Simulation summary

compound, space group, system, theory, remark, CBM depth below vacuum [eV]
ScAgSnS₃, Cmcm, "(010) surface plane, film thickness 20.5 Å", r2SCAN, -, 4.21
TlCNS, Pbcm, "(010) surface plane, film thickness 6.7 Å", HSE06, -, 3.25
RbScS₂, R3̄m, "(112̄0) surface plane, film thickness 9.5 Å", HISS, -, 1.85
ScBiO3, Pnma, "(100) surface, 8.8 Å film", mBEEF, -, 3.38
Ag5F3Br2, C2/m, "(100) surface, 15.4 Å film", r2SCAN, -, 5.29
molybdenum ditelluride, -, "Al_{Mo} defect in a sheet, 1 in every 12 substituted", r2SCAN, -, 4.80
HgZn2S2Te, Imm2, "(100) surface, 4.0 Å film", HSE06, -, 3.26
In₈TeS₂Se₅, Pm, "two-dimensional crystal, N = 2 layers", rVV10, doubtful, 4.88
CoI2O6, P21, "(100) surface, 10.8 Å film", HSE12, -, 2.99
Sn₂GeSi, P2₁/m, "(010) surface plane, d_slab = 8.6 Å, hydrogen termination", HSE06, -, 3.24
Sc₂As₂STe₅, -, two-dimensional crystal, PBEsol, doubtful, 4.44
BaLaAgS₃, P2₁/m, "(010) surface plane, film thickness 4.2 Å", vdW-DF2, -, 2.76
Cd₅SSe₄, I4̄, "(100) surface plane, film thickness 4.8 Å", HSE06, -, 3.98
HfTiSnS6, -, sheet, PBEsol, doubtful, 5.90
MgZnO₂, Pna2₁, "(100) surface plane, film thickness 11.3 Å", BEEF-vdW, -, 3.75
Na₂ScO₆I, R3̄, "(112̄0) surface plane, film thickness 5.5 Å", HSE06, -, 3.37
beta1-potassium hexafluorouranate(IV), -, "(101̄0) surface plane, film thickness 22.7 Å", HSE06, -, 1.62
rhombohedral barium bismuthate, R3̄, "(101̄0) surface plane, film thickness 7.1 Å", PBEsol, -, 4.16
CdInSbS, R3m, "(112̄0) surface plane, film thickness 8.8 Å", PBEsol, -, 3.96
YTeBr, Pmmn, "two-dimensional crystal, N = 2 layers", mBEEF, -, 4.08
RbScTe₂, P6₃/mmc, "(112̄0) surface plane, film thickness 6.4 Å", PBEsol, -, 3.26
InGeS₃, P3̄1m, "two-dimensional crystal, N = 2 layers", r²SCAN+D3(BJ)-ATM, -, 4.63
cesium selenide, Fdd2, "(010) surface plane, film thickness 4.8 Å", HISS, -, 0.84
bismuth selenobromide, P6₃mc, "two-dimensional crystal, N = 3 layers", HSE12, doubtful, 5.46